DFT results

Compound  Symmetry  Case  Functional  Voronoi atomic spin population ρ [electrons]
3C-SiC  F-43m  point defect Ag_{Si}, 3C polytype, charge 0, spin 3/2, about Td symmetry, nucleus: Si with 4 C at 1.89 Å, 4.36 Å from the atom with the most spin, mean of 6 alike  PBEsol on HSE06 geometries  0.001